First-principles data

a H-MoTe2 monolayer on a polar monolayer of CuGaP2Se6 (√3×√3 on 1×1 cells, rotated by 30°, the polar layer strained to fit, the polar layer's dipole away from H-MoTe2, which lies on its side without the Cu) was studied in rev-vdW-DF2 (remark: not checked against measurements; the polarity is only the starting one, as the polar layer doesn't keep both), where its electrostatic potential step ΔV (upper minus lower vacuum) equals -0.043 V.
monolayer H-WTe2 on a polar monolayer of CuInP2S6 (√3×√3 on 1×1 cells, rotated by 30°, the polar layer strained to fit, the polar layer's dipole away from H-WTe2, which lies on its side without the Cu) was studied in HSE06-D3(BJ) on r2SCAN+rVV10 geometries (remark: not checked against measurements), where its electrostatic potential step ΔV (upper minus lower vacuum) equals -0.466 V.
monolayer WSe2 on a polar monolayer of α-In2Se3-type In2S3 (2×2 on √3×√3 cells, rotated by 30°, the polar layer strained to fit, the polar layer's dipole towards WSe2, which lies on its fourfold side) was studied in optB86b-vdW (remark: not checked against measurements), where its electrostatic potential step ΔV (upper minus lower vacuum) equals 1.507 V.
α-In2Se3-type AlInSe2Te monolayer, atomic planes Se/Al/Te/In/Se from bottom to top (the polar form is the one with its fourfold metal below, in the reversed form with its fourfold metal above, on the polar form's lattice) was studied in HSE06 on r2SCAN+rVV10 geometries (remark: not checked against measurements), where its electrostatic potential step ΔV (upper minus lower vacuum) equals 1.351 V.
the WSe2 monolayer supported on a polar α-In2Se3-like Ga2Se3 monolayer (2×2 on √3×√3 cells, rotated by 30°, the polar layer strained to fit, the polar layer's dipole away from WSe2, which lies on its sixfold side) was studied in HSE06-D3(BJ) on r2SCAN+rVV10 geometries (remark: not checked against measurements), where its electrostatic potential step ΔV (upper minus lower vacuum) equals -1.222 V.